DFT results

## TlBa2RbI6 (R3)
PET-MAD-S 1.6 (machine-learned potential) results
elastic constant C44: 3.48 GPa
Poisson's ratio (Hill average): 0.401
longitudinal speed of sound in a polycrystal: 1.911 km/s
transverse speed of sound in a polycrystal: 0.779 km/s
elastic Debye temperature: 69.57 K

## MgAg2SiS4 (P-42m)
PET-OMAD-S (machine-learned potential) results
elastic constant C44: 25.86 GPa
Poisson's ratio (Hill average): 0.362
longitudinal speed of sound in a polycrystal: 4.806 km/s
transverse speed of sound in a polycrystal: 2.232 km/s
elastic Debye temperature: 270.8 K